HISS predicts that a Ba<sub>2</sub>Rh(11-20) slab (P-3m1, no. 164) (8.8 Å film) (remark: doubtful) has a mean density of states in a window of roughly ±0.2 eV centred on E<sub>F</sub> of 0.750 states/eV per atom.
HISS predicts that Mo on the Co site (Mo<sub>Co</sub>) in Co<sub>2</sub>ZrSi<sub>2</sub> (I4/mmm, no. 139) (1 in 10) has a mean density of states in a window of roughly ±0.4 eV centred on E<sub>F</sub> of 0.310 states/eV per atom.
r²SCAN+SOC predicts that a SrIrCuZn(11-20) slab (R3m, no. 160) (8.6 Å film) has a surface energy σ of 1.15 J m⁻².
HSE06 predicts that the (11-20) surface of UBi2O6 (P-3m1) (7.7 Å film) has a computed E<sub>g</sub> (direct) of 3.068 eV.
HSE06+D3 gives a 2D slab of MgWO<sub>4</sub> (C2/c, no. 15) (1 layer) a mean nearest-neighbor separation of 1.847 Å, a height difference Δz between the highest and lowest atoms of 4.391 Å, a length of lattice vector a of 4.826 Å and a cell length b of 4.886 Å.
PBEsol gives a neutral Zn vacancy (V<sub>Zn</sub>) in CaZnSi (P6<sub>3</sub>/mmc, no. 194) (54-atom cell, from the pure elements) an energy of formation of 1.41 eV.
HSEsol+SOC predicts that an Ag<sub>5</sub>F<sub>3</sub>Br<sub>2</sub>(100) slab (C2/m, no. 12) (5.1 Å film) (remark: doubtful: it includes the strain energy of another functional's geometry) has a surface energy σ of 0.25 J m⁻².
rev-vdW-DF2 predicts that HfZrMoS<sub>6</sub> (P312, no. 149) (remark: doubtful: the cell and its end members may not have kept one structure) has an E<sub>mix</sub> (ref. HfZr<sub>2</sub>S<sub>6</sub> and HfMo<sub>2</sub>S<sub>6</sub>, both P-31m) of 57.07 meV atom⁻¹.
r2SCAN gives Zn on the Ga site (Zn<sub>Ga</sub>) in V<sub>2</sub>RhGa (I4/mmm, no. 139) (1 in 8) a length of lattice vector a of 4.127 Å, a cell length c of 12.58 Å, an avg. dopant–NN distance (14 neighbors) of 2.774 Å and a relative change in mean atomic volume of -0.118 %.
LAK gives MoP<sub>2</sub> (P2<sub>1</sub>, no. 4) a mean density of states in a window of roughly ±0.4 eV centred on E<sub>F</sub> of 0.156 states/eV per atom.
HSE06 gives neutral Te on the Se site (Te<sub>Se</sub>) in MgZn<sub>3</sub>SeTe<sub>3</sub> (Cm, no. 8) (32-atom cell, from the pure elements) (remark: doubtful: it includes the strain energy of another functional's geometry) an energy of formation of 0.61 eV.
SevenNet-0 (machine-learned potential) gives P on the As site (P<sub>As</sub>) (site 6 of 6) in In<sub>5</sub>GaAs<sub>6</sub> (P3m1, no. 156) (1 in 18) a ΔE<sub>sub</sub> of 0.00 eV.
r2SCAN predicts that CdSiN<sub>2</sub> (I-42d, no. 122) has a computed widest band gap in the vicinity of the Fermi level of 2.185 eV and a computed gap between the highest occupied and lowest unoccupied levels of 2.185 eV.
WC predicts that Cd on the Zn site (Cd<sub>Zn</sub>) in Cu<sub>2</sub>ZnSnO<sub>4</sub> (C2/m, no. 12) (1 in 4) (remark: doubtful: it includes the strain energy of another functional's geometry) has a ΔE<sub>sub</sub> of 0.92 eV.
Stillinger-Weber (force field) gives the (010) surface of HgZn2Se3 (Cc) (12.3 Å film) a surface energy σ of 0.74 J m⁻².
PBEsol gives CsNaHgTe<sub>2</sub> (I-4m2, no. 119) an electron effective mass m* of 0.08 m0.